{"formula": "ordered In0.5Al0.5As", "sg": "P3m1", "case": "(11-20) surface plane, thickness t = 16.6 Å", "xc": "GGA-PBEsol", "surface energy [J/m2]": 0.6}